| compound | symmetry | theory | result |
|---|---|---|---|
| (110)-oriented NaFe2GeN surface | Cmcm, orthorhombic | r²SCAN | vacuum work function 3.1 eV |
| EuNiIn4 | Cmcm | r²SCAN | mean atomic volume 23 Å³ per atom |
| LuMnPb2 | Pbam, orthorhombic | r²SCAN | mean atomic volume 24 Å³ per atom |
| ZnIn2SnSb4 | I-42m, tetragonal | r2SCAN+rVV10 | mean atomic volume 33 Å³ per atom |
| Zr4CN3 | R-3m, rhombohedral | r²SCAN | bulk modulus 253 GPa |
| Sc3Ti5N8 | R-3m, rhombohedral | the RPA on the bulk modulus (on r2SCAN's orbitals) | RPA bulk modulus 257 GPa |
| LiGe3SbTe5 | Cm | r²SCAN | crystal density 5.79 g/cm3; decomposition energy (negative if stable) 49 meV/atom; E_coh 2.92 eV per atom |
| BaEr2NiO5 | Immm, orthorhombic | the RPA on the spins' coupling (on r2SCAN+U's orbitals) | RPA energy gain of ferromagnetic over antiparallel alignment -59 meV per magnetic atom; superexchange interaction via one bridging anion in the random-phase approximation -29.4 meV |
| (10-14)-oriented MnCo3Ge2 surface | P-3m1, trigonal | r²SCAN | vacuum work function 4.6 eV |
| CaB2C2 | I4/mcm, tetragonal | diffusion Monte Carlo on cohesion (with LDA's fixed nodes) | DMC cohesive energy 6.24 eV per atom |
| TaAu4 | I4/mmm | r²SCAN | formation energy per atom -0.1 eV per atom |
| Gd4Te7 | P-4m2, tetragonal | r2SCAN with spin-orbit coupling, self-consistent | magnetic anisotropy energy density K calculated self-consistently with r²SCAN -0.75 MJ/m³; self-consistent r2SCAN magnetic anisotropy energy per magnetic atom -0.402 meV |